Computed values

According to r2SCAN, hexagonal InAuDy (P-62m) has a NN Au–In separation of 2.82 Å and a NN Dy–Au separation of 3.06 Å.
According to r2SCAN+rVV10, Sr9As4S15 (R3m) has a NN As–S separation of 2.27 Å and a NN Sr–S separation of 2.94 Å.
According to r2SCAN, monoclinic InPtGe (C2/m) has a NN Pt–Ge separation of 2.51 Å and a NN Pt–In separation of 2.75 Å.
At the r2SCAN level, hexagonal CoHf6Ge2 (P-62m) shows a NN Hf–Co separation of 2.54 Å and a NN Hf–Ge separation of 2.86 Å.
According to r2SCAN+rVV10, monoclinic CuLa6Te5 (C2/m) has a NN La–Cu separation of 3.02 Å and a NN La–Te separation of 3.21 Å.
According to r2SCAN+rVV10, Cs2KAsBr6 (Fm-3m) has a NN As–Br separation of 2.63 Å, a NN K–Br separation of 3.05 Å and a NN Cs–Br separation of 4.03 Å.
At the r2SCAN level, monoclinic Au2PtSr8N (P2/m) shows a NN Sr–N separation of 2.61 Å, a NN Sr–Pt separation of 3.00 Å and a NN Sr–Au separation of 3.14 Å.
At the r2SCAN level, orthorhombic Pt5BaGe3 (Cmcm) shows a NN Pt–Ge separation of 2.38 Å and a NN Ba–Ge separation of 3.45 Å.
At the r2SCAN level, tetragonal Ga4Mg4La5 (I4/m) shows a NN Mg–Ga separation of 2.81 Å and a NN La–Ga separation of 3.24 Å.
According to r2SCAN, monoclinic PaPbF7 (P21/m) has a NN Pa–F separation of 2.12 Å and a NN Pb–F separation of 2.37 Å.
At the r2SCAN level, Nb4GeB2As (P-6m2) shows a NN Nb–B separation of 2.27 Å, a NN Nb–As separation of 2.64 Å and a NN Nb–Ge separation of 2.72 Å.
According to r2SCAN, monoclinic Pd5Si (C2/m) has a NN Pd–Si separation of 2.41 Å.
At the r2SCAN level, Ac3V2N6 (I4/mmm) shows a NN V–N separation of 1.79 Å and a NN Ac–N separation of 2.71 Å.
According to r2SCAN, monoclinic LaPN2 (C2/c) has a NN P–N separation of 1.60 Å and a NN La–N separation of 2.52 Å.
According to r2SCAN, cubic Co6MgSc12 (Im-3) has a dNN(Co–Co) of 2.15 Å, a NN Sc–Co separation of 2.47 Å and a NN Sc–Mg separation of 3.24 Å.
According to r2SCAN, HoTiGe (P4/nmm) has a NN Ti–Ge separation of 2.75 Å and a NN Ho–Ge separation of 2.95 Å.
At the r2SCAN level, Ca2Cu3O4Br2 (I4/mmm) shows a NN Cu–O separation of 1.91 Å, a NN Ca–O separation of 2.45 Å and a NN Ca–Br separation of 3.13 Å.
At the r2SCAN level, orthorhombic ordered Sr0.5Ca0.5H2 (Pnma) shows a NN Ca–H separation of 2.21 Å and a NN Sr–H separation of 2.42 Å.
According to r2SCAN, NbCo (R-3m) has a dNN(Co–Co) of 2.41 Å, a NN Nb–Co separation of 2.53 Å and a dNN(Nb–Nb) of 2.57 Å.
According to r2SCAN+rVV10, Cs2AmCl8 (C2/m) has a dNN(Cl–Cl) of 2.04 Å, a NN Am–Cl separation of 2.56 Å and a NN Cs–Cl separation of 3.52 Å.
According to r2SCAN+U+rVV10, monoclinic CuCr2O7·2H2O (P21/c) has a NN O–H separation of 0.98 Å, a NN Cr–O separation of 1.58 Å and a NN Cu–O separation of 1.95 Å.
At the r2SCAN+U level, hexagonal Pu3Br3F5 (P-62m) shows a NN Pu–F separation of 2.38 Å and a NN Pu–Br separation of 2.91 Å.
According to r2SCAN, tetragonal RuMnNb2 (P4/mmm) has a NN Nb–Mn separation of 2.64 Å and a NN Nb–Ru separation of 2.74 Å.
According to r2SCAN, Zr4N (Pm-3m) has a NN Zr–N separation of 2.28 Å and a dNN(Zr–Zr) of 3.23 Å.
At the r2SCAN level, orthorhombic CuNi4La (Cmmm) shows a dNN(Ni–Ni) of 2.42 Å, a NN Ni–Cu separation of 2.50 Å and a NN La–Ni separation of 2.80 Å.
At the r2SCAN+rVV10 level, cubic SrRbCl3 (Pm-3m) shows a NN Sr–Cl separation of 2.80 Å and a NN Rb–Cl separation of 3.96 Å.
At the r2SCAN+U level, tetragonal CrCa2F6 (P42/mnm) shows a NN Cr–F separation of 2.01 Å and a NN Ca–F separation of 2.20 Å.
According to r2SCAN, Nb2Rh4Zn3 (C2/m) has a dNN(Zn–Zn) of 2.56 Å, a NN Nb–Rh separation of 2.65 Å and a NN Rh–Zn separation of 2.65 Å.
According to r2SCAN, Fe2NiAl (Immm) has a NN Ni–Al separation of 2.45 Å and a dNN(Fe–Fe) of 2.46 Å.
According to r2SCAN, orthorhombic Ga3NiY (Pnma) has a NN Ni–Ga separation of 2.35 Å and a NN Y–Ga separation of 2.95 Å.
At the r2SCAN level, monoclinic UCuAc2S6 (C2/m) shows a NN Cu–S separation of 2.43 Å, a NN U–S separation of 2.60 Å and a NN Ac–S separation of 2.97 Å.
At the r2SCAN+rVV10 level, triclinic C11H16ClNO3 (P-1) shows a NN H–O separation of 0.98 Å, a NN H–N separation of 1.04 Å, a NN C–H separation of 1.08 Å, a NN C–N separation of 1.33 Å, a NN C–O separation of 1.35 Å and a dNN(C–C) of 1.38 Å.